Simulation summary

Formula  Symmetry  Functional  Result
C$_{12}$H$_{11}$Cl$_{2}$N$_{5}$O$_{2}$  P-1, No. 2  r2SCAN+rVV10  electron mass (at 4° from a) 5.0 m_e; electron mass (at 6° from [111]) 38 m_e
C$_{12}$H$_{16}$NiS$_{8}$  P1, No. 1  r2SCAN+rVV10  electron mass (at 7° from the normal to the ab plane) 0.37 m_e; electron mass (at 23° from [1−10]) 4.1 m_e; electron mass (at 13° from a) 6.8 m_e
Sr(AsF$_{6}$)F  P-1, No. 2  r2SCAN meta-GGA  electron mass (at 8° from [01−1]) 0.91 m_e; electron mass (at 5° from [1−1−1]) 1.0 m_e; electron mass (at 23° from the normal to the bc plane) 1.2 m_e
AcFeN$_{3}$  C2/m, No. 12  r2SCAN meta-GGA  electron mass (along b) 2.1 m_e; electron mass (at 2° from [10−1]) 2.9 m_e; electron mass (at 20° from [101]) 3.7 m_e
CaPbMgCl6  P-31c  r2SCAN+rVV10  electron mass (in the ab plane) 1.2 m_e; electron mass (along c) 1.3 m_e
Co2P3O10  P21/m  r2SCAN+U  electron mass (along b) 1.7 m_e; electron mass (at 2° from a) 20 m_e
C$_{9}$H$_{12}$N$_{6}$O$_{5}$  P-1, No. 2  r2SCAN+rVV10  electron mass (at 16° from [1−10]) 3.3 m_e; electron mass (at 15° from [110]) 15 m_e; electron mass (at 13° from the normal to the ab plane) 33 m_e
GdBiO$_{2}$Br$_{2}$  P4mm, No. 99  r2SCAN+rVV10  electron mass (in the ab plane) 0.26 m_e; electron mass (along c) 0.44 m_e
Tl₂ZnGeS₄  I4̄2m, #121  r2SCAN+rVV10  electron mass (in the ab plane) 0.57 m_e; electron mass (along c) 0.20 m_e
K3Sr2PtO6  C2/m  r2SCAN meta-GGA  electron mass (along b) 12 m_e; electron mass (at 3° from a) 22 m_e
YNbO2(TeO3)2  Cmce  r2SCAN meta-GGA  electron mass (along a) 1.7 m_e; electron mass (along b) 15 m_e
TcPoF$_{6}$  C2/m, No. 12  r2SCAN+rVV10  electron mass (along b) 3.1 m_e; electron mass (at 15° from a) 20 m_e
S$_{2}$O$_{6}$I$_{2}$F$_{2}$  P2$_{1}$2$_{1}$2$_{1}$, No. 19  r2SCAN+rVV10  electron mass (along c) 5.3 m_e; electron mass (along b) 5.5 m_e; electron mass (along a) 12 m_e
Na$_{2}$WTe$_{4}$O$_{12}$  C2/c, No. 15  r2SCAN meta-GGA  electron mass (along b) 2.1 m_e; electron mass (at 11° from the normal to the ab plane) 2.6 m_e; electron mass (at 11° from a) 6.3 m_e
Rb₃La₃USe₈ (rubidium lanthanum uranium selenide)  R3̄m, #166  r2SCAN+rVV10  electron mass (in the ab plane) 13 m_e
BaCaMo2O8  I-4m2  r2SCAN meta-GGA  electron mass (in the ab plane) 1.3 m_e; electron mass (along c) 1.2 m_e
ordered In$_{0.5}$Al$_{0.5}$I$_{2}$  P2$_{1}$/m, No. 11  r2SCAN+rVV10  electron mass (along b) 0.65 m_e; electron mass (at 20° from a) 2.9 m_e; electron mass (at 6° from [101]) 6.1 m_e
NaH$_{4}$F$_{5}$  I4$_{1}$/a, No. 88  r2SCAN meta-GGA  electron mass (in the ab plane) 0.63 m_e; electron mass (along c) 0.64 m_e
Bi(SO$_{3}$)F  P2$_{1}$/m, No. 11  r2SCAN meta-GGA  electron mass (normal to the bc plane) 0.37 m_e; electron mass (along b) 2.0 m_e; electron mass (along c) 13 m_e
LuCuSeS  P3m1, No. 156  r2SCAN meta-GGA  electron mass (in the ab plane) 0.53 m_e; electron mass (along c) 13 m_e
Na$_{2}$CdIrCl$_{8}$  P2/m, No. 10  r2SCAN+rVV10  electron mass (at 6° from [10−1]) 25 m_e
Ag$_{3}$SbBr$_{2}$F$_{6}$  C2/m, No. 12  r2SCAN meta-GGA  electron mass (at 20° from [101]) 0.39 m_e; electron mass (along b) 0.44 m_e; electron mass (at 32° from [10−1]) 0.56 m_e
Zr$_{2}$CoIrSb$_{2}$  Pm, No. 6  r2SCAN meta-GGA  electron mass (along a) 1.3 m_e; electron mass (along b) 2.0 m_e
C12H18BaN8O10  C2  r2SCAN+rVV10  electron mass (along b) 2.7 m_e
RbCuThSe$_{3}$  Cmcm, No. 63  r2SCAN+rVV10  electron mass (along a) 0.58 m_e; electron mass (along b) 1.2 m_e; electron mass (along c) 1.7 m_e
C26H16N2S2  P-1  r2SCAN+rVV10  electron mass (at 6° from [011]) 0.57 m_e; electron mass (at 6° from the normal to the bc plane) 4.4 m_e
YAmV$_{2}$O$_{8}$  I-4m2, No. 119  r2SCAN meta-GGA  electron mass (along c) 25 m_e
Cs$_{2}$AmCl$_{8}$  C2/m, No. 12  r2SCAN+rVV10  electron mass (at 17° from the normal to the bc plane) 8.8 m_e
ordered La$_{2}$Se$_{2.5}$S$_{0.5}$  Immm, No. 71  r2SCAN+rVV10  electron mass (along b) 0.33 m_e; electron mass (along a) 0.33 m_e
ordered Ga$_{0.25}$Al$_{0.75}$N  Pmn2$_{1}$, No. 31  r2SCAN meta-GGA  electron mass (along c) 0.29 m_e; electron mass (along a) 0.30 m_e; electron mass (along b) 0.32 m_e
CuPd$_{2}$F$_{6}$  C2/c, No. 15  r2SCAN+rVV10  electron mass (at 2° from the normal to the ab plane) 9.9 m_e; electron mass (along b) 25 m_e; electron mass (at 2° from a) 33 m_e
KPaN$_{2}$  R-3m, No. 166  r2SCAN meta-GGA  electron mass (in the ab plane) 3.9 m_e; electron mass (along c) 1.4 m_e